Calculated properties

HfYSbO6 (P312)
functional: DFT-PBEsol
elastic stiffness c33: 165.5 GPa
elastic stiffness c44: 78.75 GPa
Hill-averaged Poisson ratio: 0.297
longitudinal acoustic velocity (polycrystalline average): 5.997 km s⁻¹
transverse sound velocity vt of the polycrystalline aggregate: 3.220 km s⁻¹
elastic Debye temperature θD: 453.6 K

Sn3AlPd2 (Pn-3m)
functional: PET-OMat-S (machine-learned potential)
formation energy per atom: -0.40 eV/atom

AuKCl2 (R-3m)
functional: DFT-PBEsol
remark: doubtful
harmonic average of the effective mass of holes over crystal directions: 2.022 m_e

Li3YSc2S3Te3 (P31m)
functional: DFT-r2SCAN
ρ_calc: 3.781 g/cm3
mean nearest-neighbor separation: 2.535 Å
a-axis lattice constant: 7.062 Å
unit cell dimension c: 6.901 Å
average distance between Y and its 3 nearest neighbours: 2.728 Å
average distance between Sc and its 3 nearest neighbours: 2.592 Å